DFT results

Formula  System  Functional  Remark  Eea relative to the bulk conduction-band edge (mean of both sides) [eV]
substrate-free HfO2 film 8 cation layers thick, cut parallel to the (011) plane of the monoclinic P21/c crystal  biaxially strained by -1.5%, no adsorbates  HSE06 on r²SCAN+rVV10 geometries  not checked against measurements; the k-mesh can miss a band edge  2.16